Simulation summary

MS1 predicts that hafnium monosulfide (HfS) (P6_3mc) has a structural energy difference relative to the P-6m2 form of 517.7 meV atom⁻¹.
SevenNet-l3i5 (machine-learned potential) predicts that HfSe (hafnium selenide) (F-43m) has a structural energy difference relative to the P-6m2 form of 758.4 meV atom⁻¹.
RPA@r2SCAN gives ZrSe (P63mc) (remark: doubtful: it includes the strain energy of another functional's geometry) a structural energy difference relative to the P-6m2 form of 619.8 meV atom⁻¹.
DFT (LDA) gives HfTe (hafnium telluride) (I4_1md) a structural energy difference relative to the P-6m2 form of 23.03 meV atom⁻¹.
DFT-HSE06 gives ZrTiN2 (zirconium titanium nitride) (P4/mmm) (remark: doubtful: it includes the strain energy of another functional's geometry) a structural energy difference relative to the P-6m2 form of -47.87 meV atom⁻¹.
PET-MAD-S 1.6 (machine-learned potential) predicts that MgZnO2 (R-3m) has a structural energy difference relative to the P-6m2 form of -3.54 meV atom⁻¹.